Simulation summary

Task: estimate the DFT (PBE) result for the (11-20) surface of Si2CGe (P3m1) (6.9 Å film).
Answer: surface energy γ 0.27 J m⁻²